Computed values

According to r2SCAN on HSE06 geometries, the complex formed by Zr-site Y and O-site Cl in monoclinic zirconium oxide (P2_1/c) (q = +1, S = 1/2, 3-fold coordinated O site with a mean Zr–O distance of 2.09 Å, approximate C1 symmetry) (remark: this charge is never the stable one) has a total chlorine spin population of 0.15 electrons, a total oxygen spin population of 0.87 electrons, a total yttrium spin population of 0.00 electrons and a total zirconium spin population of -0.01 electrons.